HSE06 (relaxed in HSE06) run on N on O's site in amorphous In-Ga-Zn oxide (In:Ga:Zn = 5:1:6), at an O site originally bonded to Zn at 1.90 Å, Zn at 1.93 Å, In at 2.09 Å, Fermi level at the conduction band minimum, against ½N2 and ½O2 (remark: a learned potential made the glass; not checked against measurements, and a related check on crystals missed; one site in one model) finished: formation energy in charge state +1 = 5.39 eV, formation energy in charge state 0 = 4.57 eV, formation energy in charge state -1 = 4.02 eV
harmonic transition-state theory on RPBE//rev-vdW-DF2 run on CH₃C(O)O* + O* → CH₂C(O)O* + OH* step on the (211) surface of Ir finished: log10 of the forward rate coefficient in s⁻¹ per surface site at 200 °C, for unit coverages of the reactants = -13.6, log10 of the forward rate coefficient in s⁻¹ per surface site at 300 °C, for unit coverages of the reactants = -9.2, log10 of the forward rate coefficient in s⁻¹ per surface site at 400 °C, for unit coverages of the reactants = -6.2, log10 of the backward rate constant in site⁻¹ s⁻¹ at 300 °C and unit coverages = 2.0
r²SCAN-D4/SMD//B3LYP-D4 with 12 explicit outer waters run on ligand substitution [Ca(H₂O)₈]²⁺ + C₃H₂O₄²⁻ ⇄ [Ca(C₃H₂O₄)(H₂O)₇]⁰ + H₂O in aqueous medium, ligand, in any protonation state: malonate (remark: the same calculation in ωB97M-V/SMD missed its lab check; the method's mean absolute error on like measurements is 1.9 log units) finished: log K for binding at 25 °C = 3.8
ωB97X-D3(BJ) run on gaseous Ru(SiH2Cl)(C6H6)Cl finished: dipole moment = 6.55 D
transition-state theory on r²SCAN+rVV10 run on H-free amorphous silicon oxycarbide with 9 at.% C (Si₄₂C₁₀O₆₄ model), one HF molecule, bottleneck geometry for a single cell: centre to nearest atom of the empty glass 2.87 Å, ring composition 13 Si, 1 C and 12 O, shortest guest–glass separation H···O 2.29 Å (remark: not checked against measurements; the glass is a bond-switching model; for the intact gas, which may also react with the glass; a lower path may be missing; uncertain by an order of magnitude or more; a real film may be far more permeable) finished: common logarithm of that cell's permeation coefficient in mol/(m s Pa) for a dilute gas at 200 °C = -11.1, common logarithm of that cell's permeation coefficient in mol/(m s Pa) for a dilute gas at 400 °C = -11.8, common logarithm of that cell's permeation coefficient in mol/(m s Pa) for a dilute gas at 900 °C = -12.3
r²SCAN+rVV10 run on amorphous Si₃N₄ with NH₂ and NH surface densities of 4.3 and 4.3 nm⁻², etch step (*N)3Si(NH2) + HF(g) + HF(g) → (*N)2SiF(NH2) + *NH + HF(g) (HF breaking the Si-N back bond, with a second HF as the proton's relay), Si site with initial Si-N bond lengths of 1.72, 1.75, 1.77 and 1.77 Å, cleavage of the 1.77 Å bond, 1.16 nm² surface cell (remark: its edge-sharing tetrahedra may be unusually reactive; one patch of a glass that a learned potential made; one site of one small amorphous model; the surface is metastable, as it has a lower form) finished: E_HOMO of the reacted slab (E_vac = 0, any gas product removed) = -4.70 eV, E_LUMO of the reacted slab (E_vac = 0, any gas product removed) = -0.82 eV, dipole moment change Δμ_z per cell (z pointing out of the surface, after minus before the step, any volatile product removed) = -0.14 e Å
DFT-LDA run on monoclinic (P21/c) HfO2, clamped to the polar phase's (101) plane at +2% biaxial strain, in its own lowest orientation (remark: not checked against measurements) finished: mean strain-clamped static permittivity, electronic plus ionic = 17.7, static permittivity normal to the film (at fixed strain, with its long axis at about 45° to the film's normal, its twofold axis in the film's plane and the normal within its obtuse angle) = 19.6, average ion-clamped dielectric constant ε_∞ = 5.14, smallest principal component of the clamped static dielectric tensor = 15.3, intermediate principal clamped static permittivity ε^S = 17.5, greatest principal value of the static relative permittivity tensor at zero strain change = 20.2
DFT (PBEsol) run on rhodium [Fm3̄m], Cr_Rh at the 60° 1/2⟨110⟩ dislocation, 1/2⟨110⟩(111) slip system, dislocation line along ⟨110⟩, one defect every 8.0 Å along the dislocation (remark: the same calculation in r2SCAN missed its lab check in other metals) finished: E_b to the dislocation, positive if attractive = 0.20 eV
ωB97M-V//r²SCAN+rVV10 with a CCSD(T) cluster correction run on alpha-cristobalite SiO₂ (101) surface, single silanol coverage 4.9 /nm², reaction O-H* + MoOCl4 → O-MoOCl3* + HCl (first ligand exchange), 1.63 nm² surface cell (remark: r2SCAN+rVV10 missed its lab check on barriers) finished: surface reaction barrier from the adsorbed reactant, E_act = 0.75 eV, backward barrier from the adsorbed products = 0.57 eV, maximum uphill energy along the full pathway through desorption, from any state to any later one = 0.79 eV
r²SCAN+rVV10//rev-vdW-DF2 run on reaction Ru(Cp)* + H* → Ru* + CpH* on Ru(10-15) (remark: this method puts whole depositions too far uphill) finished: reaction energy with each species adsorbed separately = 0.90 eV
r²SCAN+rVV10 on rev-vdW-DF2 geometries run on pristine Cu(111), ordered monolayer of the thiol C7H8S (R-SH → RS* + ½ H2, R = benzyl), 5.21 molecules per square nanometre, with 2 in the computational cell (remark: not checked against measurements) finished: work function of the bare surface = 4.95 eV
ωB97M-V//ωB97X-D3(BJ) run on gaseous MgHCl, name: chlorohydridomagnesium finished: H 1s character of the orbital vacated on vertical ionization = 63 %, Cl 3p character of the orbital vacated on vertical ionization = 24 %, Mg 3s character of the orbital vacated on vertical ionization = 10 %, RMS radius of the orbital vacated by vertical ionization = 1.9 Å
r²SCAN with semicore states run on amorphous InGaZnO_x (In/Ga/Zn molar ratio 1/2/1), Ga atom (bonded to 4 O at 1.83 to 1.89 Å) (the higher in coupling of 2 such), quenched structure 2, no defects (remark: such values missed their lab check; a learned potential made the glass) finished: ⁷¹Ga QCC (C_Q) = 20.8 MHz
ωB97M-V//PBE0-D3(BJ) run on gas-phase reaction Al(CH3CH(CH2)CH3)2Cp → Al(CH3CH(CH2)CH3)(CH3)Cp + CH3CHCH2 (remark: this method missed its lab check on main-group barriers; a bond opens before this saddle, over an unknown barrier) finished: transition-state enthalpy relative to reactants at 298 K, one step = 181.2 kJ/mol
RPA@PBEsol//r²SCAN+rVV10 run on AlMe3 adsorbed on bare Ta(110), coverage 0.81 per nm², intact (remark: not checked against measurements; counts from the monomer, though the vapour can be largely dimers; at best metastable, as a reacted form is lower in r2SCAN+rVV10) finished: adsorption energy E_ads (negative = exothermic) = -1.48 eV
HSE06 hybrid DFT run on wurtzite GaN doped with 8.33% Nd on the cation sites, σ = 0, single SQS configuration, Ga₄₄Nd₄N₄₈ (remark: not checked against measurements) finished: a-axis lattice constant = 3.251 Å, unit-cell edge c = 5.238 Å
HSE06 on r²SCAN geometries run on amorphous In-Zn-O with In:Zn = 1:2, Zn atom (bonded to 4 O; 1.99 Å from the defect) at an O vacancy (charge +2; the missing O was bonded to 1 In and 3 Zn; nearest metals Zn at 2.0 Å, Zn at 2.2 Å, In at 2.4 Å, Zn at 2.7 Å and Zn at 3.3 Å) (remark: such values missed their lab check; a learned potential made the glass; includes a lasting rearrangement of the glass) finished: nuclear quadrupole coupling constant C_Q of ⁶⁷Zn = 44.6 MHz
r2SCAN meta-GGA run on 4H-silicon carbide, C_{Si}-F_{C} associate, 4H polytype, charge -1, Cs symmetry, atom: the defect's F, with 1 Si as neighbours finished: Einstein frequency along the stiffest axis (all other atoms fixed) = 647 cm⁻¹, Einstein-oscillator wavenumber ν̃_E for one atom vibrating along its second-stiffest axis in an otherwise rigid lattice = 322 cm⁻¹, Einstein-oscillator wavenumber ν̃_E for one atom vibrating along its axis of smallest force constant in an otherwise rigid lattice = 187 cm⁻¹
PBE0-D3(BJ) run on gaseous SiMe3F finished: Si-C bond length (central atom to ligand) = 1.860 Å, Si-F bond length (central atom to ligand) = 1.615 Å, IAO atomic charge at the Si centre = 1.48 e, net atomic charge of the central silicon atom by Bader partitioning = 2.98 e
RPBE//rev-vdW-DF2 run on the reaction CH3F* → CH3* + F* on Si-terminated PtSi(011) (axes b < a < c) (remark: not checked against measurements) finished: reaction energy with each species adsorbed separately = -3.19 eV
LAK on r²SCAN geometries run on amorphous Ga-Zn-O with Ga:Zn = 2:1, Zn atom (bonded to 4 O; 3.88 Å from the defect) at interstitial H (charge +1; as a hydroxyl; nearest metals Ga at 2.4 Å, Ga at 2.5 Å, Zn at 2.8 Å, Zn at 2.9 Å and Zn at 3.3 Å) (remark: such values missed their lab check; a learned potential made the glass; includes a lasting rearrangement of the glass; the sign means little, as η is near 1) finished: nuclear quadrupole coupling constant C_Q of ⁶⁷Zn = -28.4 MHz
r2SCAN meta-GGA run on a-InGaZnO₄ (cooling rate 270 K/ps), In atom (bonded to 5 O and 1 H; to 5 O without the defect; 1.98 Å from the defect) at interstitial H (charge -1; as H on metal; nearest metals Zn at 1.7 Å, In at 2.0 Å, Zn at 2.1 Å, Ga at 2.7 Å and Ga at 3.4 Å) (remark: not checked against measurements; a learned potential made the glass; usually not the lowest form at this charge; without the cell's charged background, about 0.2 eV higher per unit of positive charge; with the core hole its sign may differ) finished: initial-state In 1s core-level shift (CLS) from the mean In binding energy in the defect-free film = -0.08 eV, defect-induced initial-state shift in the In 1s binding energy of the same atom = 0.22 eV
r2SCAN meta-GGA run on diamond cubic Si [Fd-3m], interstitial N next to interstitial O, charge +1, Cs symmetry, local vibrational mode: the 4th highest of 6 finished: normalised kinetic energy distribution (KED) weight of the Si atom contributing less to the mode out of 2 nearby = 0.03
ωB97M-V//ωB97X-D3(BJ) run on reaction GeCl₃(NiPr₂)(g) + e⁻ → GeCl₂(NiPr₂)⁺(g) + Cl(g) + 2e⁻ (remark: not checked against measurements) finished: thermochemical threshold E_th(0 K) = 10.88 eV
r2SCAN meta-GGA run on HfZrO4 [Cmmm], Zn on Hf's site (remark: this charge state isn't settled) finished: shortest Zn–O separation, defect charge +1 = 1.92 Å, off-center distance of the Zn dopant, charge state +1 = 0.43 Å, shortest Zn–O separation, defect charge -1 = 2.09 Å, off-center distance of the Zn dopant, charge state -1 = 0.09 Å
ωB97M(2)//PBE0-D3(BJ) run on gaseous RuBr3 finished: energy of the sextet relative to the quartet = 35.6 kJ/mol, energy of the doublet relative to the quartet = 38.1 kJ/mol
ωB97M-V/SMD//B3LYP-D4 run on aqueous cleavage of the Si-O bond of SiF2-O in the ring SiF2O(SiH2O)3 (a cluster model of SiO2) by HF, associative attack at 1 molar etchant, with 3 more water molecules included explicitly (remark: this method missed its lab check; the change with temperature is unreliable) finished: activation free energy at 80 °C (largest rise from the reactants or any earlier minimum) = 52.9 kJ/mol, log10 k (Eyring, per bond, k in s⁻¹, 80 °C, 1 M etchant) = 5.0
r2SCAN meta-GGA run on Si substituting for Ni at the coincidence interface of Pnma NiSi(010) with Ta-terminated WC-type TaN(0001), one antisite in an interface area of 1.42 nm², surface-cell ratio 5:19, relative rotation 7.4°, mismatch accommodated in TaN (3.5%, -3%) (remark: not checked against measurements; an idealized interface, with no sites tried inside the TaN) finished: impurity segregation energy at the most favourable site with respect to a substitutional lattice site in bulk NiSi (negative = exothermic) = -2.39 eV
PBE0-D3(BJ)//ωB97X-D3(BJ) run on gas-phase ion-pair formation e⁻ + Mo(EtCp)(CO)(NO) → Mo(EtCp)(CO)⁺ + NO⁻ + e⁻ (remark: not checked against measurements) finished: thermochemical threshold E_th(0 K) = 9.36 eV
RPBE//rev-vdW-DF2 run on surface dissociation step Ti(NH₂)I₄* + * → Ti(NH₂)I₃* + I* on N/Ti-terminated TiN(100) (remark: this method puts whole depositions too far uphill) finished: reaction energy with each species adsorbed separately = -1.10 eV
HSE06 hybrid DFT run on BaHg₂Tl₂ [P4₂/mnm], at the r2SCAN equilibrium geometry finished: ballistic conductance per unit area across the (001) plane = 0.284 ×10¹⁵ S/m², ballistic conductance per unit area across the (100) plane = 0.192 ×10¹⁵ S/m², ballistic conductance per unit area across the (110) plane = 0.196 ×10¹⁵ S/m², ballistic conductance per unit area across the (101) plane = 0.277 ×10¹⁵ S/m², ballistic conductance per unit area across the (111) plane = 0.268 ×10¹⁵ S/m²
ωB97M-V/SMD//B3LYP-D4 with 12 explicit outer waters run on [Cr(H₂O)₆]^3+ + C₂H₇NO <=> [Cr(C₂H₇NO)(H₂O)₅]^3+ + H₂O (aqueous), ligand, in any protonation state: ethanolamine (remark: this method missed its lab check; the method's mean absolute error on like measurements is 1.8 log units) finished: log K for binding at 25 °C = 3.2, ΔG°_rxn(25 °C) = -18.0 kJ/mol